Computed values

formula  system  method  remark  result
the gas-phase reaction Li(NMe2) → LiH + MeN=CH2  -  transition-state theory on r2SCAN-D4//PBE0-D3(BJ)  not checked against measurements; the saddle lies below the separated products  log10 of the high-pressure rate constant in s⁻¹ (200 °C) 0.8; log10 of the high-pressure rate constant in s⁻¹ (300 °C) 3.7; log10 of the high-pressure rate constant in s⁻¹ (400 °C) 5.7
Ti-doped Σ3 (112)[1-10] symmetric tilt grain boundary of fcc Cu  substitutional at Cu site, 1.6 solute atoms/nm²  LAK + Landauer transport  the same calculation in r2SCAN missed its lab check on pure metals' clean boundaries; may not be converged  specific resistance added to the clean boundary's 0.285 fΩ m²; specific resistance 0.394 fΩ m²; mean electron reflection probability 30.7 %; Landauer conductance per area 0.7790 ×10¹⁵ S/m²